Computed values

When MnYC2 (Cmcm, orthorhombic) is calculated with r2SCAN, the theoretical density is 5.74 g cm⁻³, the energy above the convex hull of competing phases is 10 meV/atom, the atomization energy per atom is 5.99 eV atom⁻¹ and the DOS(E_F) is 0.18 per eV per atom.

We ran r2SCAN on Se2S (P21/c) and found that its theoretical density is 3.57 g cm⁻³, its energy above the convex hull of competing phases is 40 meV/atom and its atomization energy per atom is 2.63 eV atom⁻¹.

We ran r²SCAN+rVV10 on Ga4Sb3As (P-43m, cubic) and found that its theoretical density is 5.55 g cm⁻³, its energy above the convex hull of competing phases is 24 meV/atom and its atomization energy per atom is 3.19 eV atom⁻¹.

We ran r²SCAN+rVV10 on RbRuC3N3 (Fm-3m, cubic) and found that its theoretical density is 3.17 g cm⁻³, its energy above the convex hull of competing phases is 5 meV/atom and its atomization energy per atom is 5.83 eV atom⁻¹.